When Y3ScO6 (Ia-3) (carriers: electrons) is calculated with HSE06 hybrid DFT, the electron mass in HSE06, in the lightest direction is 0.67 mₑ, the electron mass in HSE06, in the heaviest direction is 0.67 mₑ, the assured density-of-states mass of the electrons in HSE06 is 0.64 mₑ, the complexity factor of the electrons in HSE06 is 0.9, the assured complexity factor of the electrons in HSE06 is 0.9 and the least vertical distance from the electrons' band to the next, near its edge, in HSE06 is 0.64 eV.